Simulation summary

Zr₂PdH₂ [#139], after r2SCAN structural relaxation; LAK + Boltzmann transport with a constant mean free path (remark: the same calculation in r2SCAN missed its lab check); single-band carrier concentration at 295 K from the absolute value of the mean R_H 9.87 ×10²² cm⁻³; Hall mobility μ_H at 295 K per nanometer of mean free path 0.686 cm² V⁻¹ s⁻¹
gas-phase reaction Zn(NiPr2)2 → Zn(NHiPr)(NiPr2) + propene; r²SCAN-D4//PBE0-D3(BJ) (remark: not checked against measurements); reaction enthalpy ΔH_r at T = 298 K 78.8 kJ mol⁻¹
homogeneous gas reaction in which MoOCl₄ and Si₂H₆ swap ligands to yield MoH(O)Cl₃ and SiH₃SiH₂Cl; PW6B95-D3(BJ)//ωB97X-D3(BJ) (remark: not checked against measurements); enthalpy change of the reaction at 298 K -29.8 kJ mol⁻¹
adsorbed H₂ + adsorbed Cl → adsorbed HCl + adsorbed H over Ru(0001); optB88-vdW//rev-vdW-DF2 (remark: the same calculation in rev-vdW-DF2 missed its lab check; probably too high; only an estimate, as no saddle converged); ΔE‡ from the separately adsorbed reactants 1.42 eV
F_O in low-density a-InGaZnO₄ (5.24 g/cm³), oxygen site, original nearest neighbors: Ga 1.87 Å, In 2.11 Å, In 2.15 Å; r2SCAN meta-GGA (remark: a learned potential made the glass; not checked against measurements; one site in one model; in a larger cell the conduction band may take its electrons); E_CBM - E(+/−) -0.82 eV
non-crystalline In–Ga–Zn oxide with [In]:[Ga]:[Zn] = 5:1:3, O atom (bonded to 3 In and 1 Zn; 3.97 Å from the defect) at interstitial H (charge -1; as H on metal; nearest metals Zn at 1.7 Å, In at 1.9 Å, In at 2.9 Å, Zn at 3.1 Å and In at 3.5 Å); LAK on r²SCAN geometries (remark: such values missed their lab check; a learned potential made the glass; usually not the lowest form at this charge; includes a lasting rearrangement of the glass); C_Q(¹⁷O) 2.61 MHz
perovskite CdZrO3, stress-free, space group R3c, pseudocubic axes a ≤ b ≤ c; DFT-LDA (remark: this method missed its lab check); a-axis lattice constant 3.974 Å; unit-cell edge length b 3.974 Å; lattice parameter c 3.974 Å; unit-cell volume per formula unit (V/Z) 62.60 Å^3
bare W(110), reaction HfCl4 → HfCl3* + Cl* at a full inhibitor layer of acetylacetone (enol) (bound by Hacac → C5H7O2* + ½ H2; 2.7 per nm²), 1.48 nm² cell, gas at 10 Pa; transition-state theory on r²SCAN+rVV10 (remark: not checked against measurements; from a constrained structure, not a true saddle; the top may be a constrained point on the way into the layer; with estimated vibrations); Arrhenius activation energy of the surface reaction starting from the adsorbed state at 250 °C 0.70 eV; log10 of the prefactor of the reaction from the adsorbed state in s⁻¹ at 250 °C 11.8; common logarithm of the forward reaction rate coefficient (per second, from the adsorbed state) at 250 °C 5.1; log10 of the rate constant of the reverse reaction in s⁻¹ at 250 °C 8.0; lg(r_f / s⁻¹) per site, reverse reaction excluded, T = 250 °C -4.5
rutile TiO2 with 2 Sc for Ti and 1 O vacancy in 8 formula units, lowest arrangement found, (110) film at +2% biaxial strain, space group Imm2, the ideal rutile cell's axes a ≤ b; PBEsol on r²SCAN+rVV10 geometries (remark: not checked against measurements; for one orientation of the dopants); mean Born effective charge Z*_aa of Ti 5.46 e; bb component of the Born effective charge tensor averaged over Ti sites 5.46 e; mean titanium Born dynamical charge along c 6.26 e; mean Born effective charge Z*_aa of Sc 4.21 e; bb component of the Born effective charge tensor averaged over Sc sites 4.21 e; mean scandium Born dynamical charge along c 4.91 e
gas-phase reaction between TiF₄ and atomic H yielding TiF₃ and HF by abstraction; ωB97M-V//ωB97X-D3(BJ) (remark: this method missed its lab check on activation energies); H(TS) − H(separated reactants) at 298 K on the doublet (S = 1/2) surface 78.5 kJ mol⁻¹
m-zirconia, Zr-site Fe (FeZr), charge 0, spin 2, about C1 symmetry, nucleus: Fe with 6 O at 1.82 to 2.31 Å, part of the defect and with the most spin; PBEsol on HSE06 geometries (remark: transition-metal guests' couplings missed their lab check; the ground state is unsure; the orbital term is left out, and may be large); ⁵⁷Fe isotropic HFC constant -12.8 MHz; ⁵⁷Fe dipolar hyperfine parameter A_dip (A∥ = A_iso + 2A_dip) 3.53 MHz
the aqueous cleavage of the Si-H bond of Si(OSiH3)2(SiH3)-H (a cluster model of silicon's native oxide) by F⁻, 3 further explicit waters, etchant at 1 mol/L, associative path; r²SCAN-D4/SMD//B3LYP-D4 (remark: this method missed its lab check; the change with temperature is unreliable); log₁₀(k_TST/s⁻¹) per bond (80 °C, [etchant] = 1 M) 3.4
F on O's site in amorphous In-Zn oxide (In:Zn = 1:5), mean over sites, Fermi level at the conduction band minimum, against ½F2 and ½O2; r2SCAN meta-GGA (remark: a learned potential made the glass; not checked against measurements; some of its traps are shallow in r2SCAN, and may ionise in a larger cell); E_f (q = -1) 0.88 eV
cobalt [#225], unsupported (111) film with a thickness of 1.4 nm, made, 7-layer slab; DFT (PBEsol) (remark: this method missed its lab check on elements' work functions); work function 5.19 eV
isolated neutral Se–Te atom pair, b = 0 trajectory on the lowest electronic state found, as a function of relative translational energy; scalar-relativistic r²SCAN (remark: not checked against measurements); turning-point distance for a collision energy of 1 eV 1.879 Å; turning-point distance for a collision energy of 3 eV 1.814 Å; turning-point distance for a collision energy of 10 eV 1.666 Å; turning-point distance for a collision energy of 30 eV 1.457 Å; turning-point distance for a collision energy of 100 eV 1.172 Å; turning-point distance for a collision energy of 300 eV 0.918 Å
clean NiAl(110) surface, C atom (bonded to 3 H and Al; one of 2 alike) of intact adsorbed AlMe2Cl, adsorbed at a surface density of 1.08 × 10¹⁴ per cm²; r²SCAN ΔSCF on r²SCAN+rVV10 geometries (remark: not checked against measurements); ΔE_B(C 1s) relative to C bound to 3 H and Al in gaseous Me2AlCl, after adding the work function Φ of the adsorbate-free surface -2.27 eV; initial-state part of the C 1s shift (relative to C bonded to 3 H and Al in gaseous AlMe2Cl, after adding the adsorbate-free surface's work function) -0.22 eV; final-state (screening) part of the C 1s shift (relative to C bonded to 3 H and Al in gaseous AlMe2Cl, after adding the adsorbate-free surface's work function) -2.05 eV
amorphous ternary oxide containing gallium and zinc in a mole ratio of 1 to 2, O atom (neighbours Ga at 1.93 Å (which has 3 O), Zn at 1.99 Å (4 O), Zn at 2.00 Å (4 O), Zn at 2.08 Å (3 O); 2.46 Å from the defect) at an O vacancy holding one H (charge 0; as H on metal; the missing O was bonded to 1 Ga and 3 Zn; nearest metals Zn at 1.7 Å, Zn at 1.9 Å, Zn at 2.3 Å, Ga at 2.7 Å and Zn at 3.3 Å); HSE06 on r²SCAN geometries (remark: a learned potential made the glass; this form is never the stable one in HSE06); site-projected s spin magnetisation (PAW sphere) 0.008 electrons; atomic p spin population (PAW sphere) 0.056 electrons
gaseous CrOCl⁺, triplet, cation of: chlorooxochromium; PBE0-D3(BJ)//ωB97X-D3(BJ) (remark: the singlet is spin-contaminated, so the true gap is probably about twice this; a ground state's spin is unsure); singlet–triplet electronic energy gap (E_S − E_T) 0.45 eV
a 5-atom Mn cluster on bare TiN(100), lowest form found, unreacted with the surface; RPBE (remark: the same calculation in r2SCAN+rVV10 missed its lab check); binding energy per atom relative to isolated adatoms (positive = bound) 1.05 eV; dissociation energy for loss of one atom as an isolated adatom 1.82 eV; binding energy per atom relative to free atoms (positive = bound) 2.07 eV; binding energy relative to separate adsorbed clusters of 3 and 2 atoms (positive if bound) 2.28 eV
Si-terminated CoSi₂(111) slab with one Ni atom substituted for Si in its uppermost atomic plane, off-site relaxation of Ni; rev-vdW-DF2 (remark: this method missed its lab check on pure metals; the thin clean slab is slightly more stable with its upper planes slid); substitutional incorporation energy of Ni from its ferromagnetic elemental solid, with the displaced Si placed in solid Si 0.50 eV; segregation energy relative to the equivalent site 6.1 Å below the surface (negative if this site is favored) -0.15 eV
Al₂O₃ (amorphous), one Ar atom, min.-energy site, 1 cell, d(center–nearest atom) = 2.31 Å in pristine glass, min. contact d(Ar···O) = 2.54 Å; rev-vdW-DF2 on r²SCAN+rVV10 geometries (remark: not checked against measurements; a learned potential made the glass); incorporation energy relative to the isolated gas species (negative if bound) 1.19 eV
Si2N2O [Cmc21], vacancy of O next to interstitial H, charge -2, spin 1/2, about C1 symmetry, nucleus: Si with 1 H at 1.56 Å, 3 N at 1.89 to 2.03 Å and 1 Si at 2.29 Å, with the most spin; HSE06 hybrid DFT (remark: the isotropic part lacks core polarization); ²⁹Si Fermi contact term -83.0 MHz; anisotropic part b of the silicon-29 hyperfine interaction (where A∥ = a + 2b) -25.8 MHz
CO₂(ads) on Mo₃Si(110) with Si termination; detailed balance with unit sticking on optB88-vdW//rev-vdW-DF2 (remark: the same calculation in rev-vdW-DF2 missed its lab check on binding energies); common logarithm of the desorption rate coefficient k_des in s⁻¹ at 200 °C 12.0; common logarithm of the desorption rate coefficient k_des in s⁻¹ at 300 °C 12.8; common logarithm of the desorption rate coefficient k_des in s⁻¹ at 400 °C 13.3
aqueous cleavage of the Si-O bond of Si(OSiH3)2(OH)-OSiH3 (a cluster model of SiO2) by water (helped by NH4⁺), 3 additional explicit H₂O, etchant at 1 mol L⁻¹, associative reaction path; ωB97M-V/SMD//B3LYP-D4 (remark: this method missed its lab check); gas-phase electronic contribution to the activation free energy at 25 °C 61.6 kJ mol⁻¹; implicit-solvent correction to the activation free energy at 25 °C -59.4 kJ mol⁻¹; ZPE contribution to ΔG‡ at 25 °C 17.8 kJ mol⁻¹; thermal contribution to the activation enthalpy (excluding zero-point energy) at 25 °C -8.3 kJ mol⁻¹; −TΔS contribution to ΔG‡ at 25 °C 76.2 kJ mol⁻¹